| Crystal | Symmetry | Functional | Result | observed |
|---|---|---|---|---|
| Sr2RhC2 | P-3m1 | r2SCAN | crystallographic density D$_x$ 4.79 g/cm³; decomposition energy (negative if stable) -56 meV atom⁻¹; cohesion energy 5.14 eV per atom; electronic density of states at the Fermi level N(E$_F$) 0.61 per eV per atom | - |
| monoclinic Nb$_2$Te | No. 12 | r2SCAN | crystallographic density D$_x$ 8.28 g/cm³; decomposition energy (negative if stable) 19 meV atom⁻¹; cohesion energy 5.37 eV per atom; electronic density of states at the Fermi level N(E$_F$) 0.51 per eV per atom | - |
| monoclinic La$_2$Ni$_2$O$_5$ | No. 15 | r2SCAN+U | crystallographic density D$_x$ 6.89 g/cm³; decomposition energy (negative if stable) 92 meV atom⁻¹ | - |
| tetragonal titanium(III) oxyfluoride (TiOF) | No. 123 | r2SCAN+rVV10 | crystallographic density D$_x$ 4.32 g/cm³; decomposition energy (negative if stable) 3 meV atom⁻¹; cohesion energy 6.31 eV per atom; electronic density of states at the Fermi level N(E$_F$) 0.38 per eV per atom | TiOF (rutile, P42/mnm): density = 4.22 g/cm³ (X-ray density, X-ray cell) |
| U2N2Te | I4/mmm | r2SCAN | crystallographic density D$_x$ 10.76 g/cm³; cohesion energy 6.23 eV per atom | density = 10.64 g/cm³ ((Na0.25Bi0.75)2O2Cl type, X-ray density) |
| B4C | Cm | r2SCAN | crystallographic density D$_x$ 2.54 g/cm³; decomposition energy (negative if stable) -42 meV atom⁻¹; cohesion energy 6.60 eV per atom | B4C (B4C type, R-3m): density = 2512 kg/m³; B4C (rhombohedral, R-3m): cohesive energy = 6.36 eV per atom (atomization energy from thermochemical data at 298 K) |
| orthorhombic CeCoZn$_2$ | No. 63 | r2SCAN | crystallographic density D$_x$ 8.24 g/cm³; decomposition energy (negative if stable) 192 meV atom⁻¹; cohesion energy 3.06 eV per atom; electronic density of states at the Fermi level N(E$_F$) 0.85 per eV per atom | - |
| tetragonal La$_4$Cu$_5$Sb$_8$ | No. 99 | r2SCAN | crystallographic density D$_x$ 7.45 g/cm³; decomposition energy (negative if stable) 25 meV atom⁻¹; cohesion energy 4.03 eV per atom; electronic density of states at the Fermi level N(E$_F$) 0.20 per eV per atom | - |
| triclinic CsGeTaS$_5$ | No. 2 | r2SCAN | crystallographic density D$_x$ 4.11 g/cm³; decomposition energy (negative if stable) -14 meV atom⁻¹; cohesion energy 4.44 eV per atom | density = 4.363 g/cm³ (triclinic, calculated from X-ray cell) |
| orthorhombic Li$_2$BaPt | No. 59 | r2SCAN | crystallographic density D$_x$ 6.17 g/cm³; decomposition energy (negative if stable) 17 meV atom⁻¹; cohesion energy 3.20 eV per atom; electronic density of states at the Fermi level N(E$_F$) 0.26 per eV per atom | - |
| tetragonal La$_4$Sn$_2$Sb | No. 122 | r2SCAN | crystallographic density D$_x$ 6.44 g/cm³; decomposition energy (negative if stable) 2 meV atom⁻¹; cohesion energy 4.61 eV per atom; electronic density of states at the Fermi level N(E$_F$) 0.85 per eV per atom | - |
| Ag2MgGeO4 | I-4 | r2SCAN+rVV10 | crystallographic density D$_x$ 5.77 g/cm³; decomposition energy (negative if stable) 57 meV atom⁻¹; cohesion energy 4.46 eV per atom | - |
| Fe2(SO4)3 | R-3 | r2SCAN+U | crystallographic density D$_x$ 3.02 g/cm³; decomposition energy (negative if stable) -156 meV atom⁻¹ | density = 3.1 g/cm³ (rhombohedral, 298 K) |
| lanthanum stannate pyrochlore | - | r2SCAN | crystallographic density D$_x$ 6.75 g/cm³; decomposition energy (negative if stable) -120 meV atom⁻¹; cohesion energy 5.93 eV per atom | - |
| orthorhombic LuAP (LuAlO$_3$) | No. 62 | r2SCAN | crystallographic density D$_x$ 8.34 g/cm³; decomposition energy (negative if stable) 9 meV atom⁻¹; cohesion energy 6.87 eV per atom | density = 8.34 g/cm³ (perovskite, single crystal) |
| monoclinic InIrO$_4$ | No. 14 | r2SCAN | crystallographic density D$_x$ 8.74 g/cm³; decomposition energy (negative if stable) 24 meV atom⁻¹; cohesion energy 4.70 eV per atom; electronic density of states at the Fermi level N(E$_F$) 0.16 per eV per atom | - |